Simulation summary

| Crystal | Space group | Method | Remark | Result |
|---|---|---|---|---|
| GePRu2Y | I4mm | MACE-MPA-0 (machine-learned potential) | - | elastic constant C44 49.05 GPa; ν_VRH 0.303; polycrystalline longitudinal sound velocity 5.401 km/s; polycrystalline shear wave velocity 2.872 km/s; elastic-constant Debye temperature TD 373.0 K |
| intermetallic Nb2MnCu9 | P4/mmm | PET-OMat-S (machine-learned potential) | not the ground state | elastic constant C44 50.28 GPa; ν_VRH 0.427 |
| Ag2CdCu2InSc2 | P-4m2 | PET-MAD-S 1.6 (machine-learned potential) | - | elastic constant C44 53.28 GPa; ν_VRH 0.358; polycrystalline longitudinal sound velocity 3.907 km/s; polycrystalline shear wave velocity 1.837 km/s; elastic-constant Debye temperature TD 236.4 K |
| Ti2PdRh5 | I4/mmm | PET-OMAD-S (machine-learned potential) | - | elastic constant C44 164.5 GPa; ν_VRH 0.269; polycrystalline longitudinal sound velocity 6.119 km/s; polycrystalline shear wave velocity 3.438 km/s; elastic-constant Debye temperature TD 474.9 K |
| intermetallic Zr2CrAu | P4/mmm | MACE-MPA-0 (machine-learned potential) | - | elastic constant C44 31.23 GPa; ν_VRH 0.368; polycrystalline longitudinal sound velocity 3.876 km/s; polycrystalline shear wave velocity 1.772 km/s; elastic-constant Debye temperature TD 224.3 K |
| InGa3As3Sb | P3m1 | PBEsol | - | elastic constant C44 26.61 GPa; ν_VRH 0.275; empirically estimated Vickers hardness 4.743 GPa; polycrystalline longitudinal sound velocity 4.308 km/s; polycrystalline shear wave velocity 2.402 km/s; elastic-constant Debye temperature TD 270.3 K |
| B2Nb4PtSe | P-6m2 | MACE-MPA-0 (machine-learned potential) | - | elastic constant C44 60.50 GPa; ν_VRH 0.308; polycrystalline longitudinal sound velocity 4.877 km/s; polycrystalline shear wave velocity 2.571 km/s; elastic-constant Debye temperature TD 346.6 K |
| NaCd2AlTe4 (sodium cadmium aluminum telluride) | I-42m | MACE-MPA-0+D3(BJ) (machine-learned potential) | doubtful: it relaxed to a cell whose proportions differ from the given one's by over 8% | elastic constant C44 13.27 GPa; ν_VRH 0.372; polycrystalline longitudinal sound velocity 2.510 km/s; polycrystalline shear wave velocity 1.134 km/s; elastic-constant Debye temperature TD 117.7 K |
| ordered Mg0.5Cd0.25Hg0.25Se | I-42m | PET-OMAD-S (machine-learned potential) | - | elastic constant C44 19.64 GPa; ν_VRH 0.374; polycrystalline longitudinal sound velocity 3.563 km/s; polycrystalline shear wave velocity 1.596 km/s; elastic-constant Debye temperature TD 178.1 K |
| Heusler TiRu2Ga | Fm-3m | PBEsol | - | elastic constant C44 112.6 GPa; ν_VRH 0.318; polycrystalline longitudinal sound velocity 6.151 km/s; polycrystalline shear wave velocity 3.180 km/s; elastic-constant Debye temperature TD 443.0 K |
| Li6AsSb | P-6m2 | PET-OMat-S+D3(BJ) (machine-learned potential) | - | elastic constant C44 21.21 GPa; ν_VRH 0.153; polycrystalline longitudinal sound velocity 5.114 km/s; polycrystalline shear wave velocity 3.272 km/s; elastic-constant Debye temperature TD 420.4 K |
| intermetallic WPd6Ga | P4/mmm | MACE-MPA-0 (machine-learned potential) | - | elastic constant C44 96.12 GPa; ν_VRH 0.310; polycrystalline longitudinal sound velocity 4.842 km/s; polycrystalline shear wave velocity 2.542 km/s; elastic-constant Debye temperature TD 341.8 K |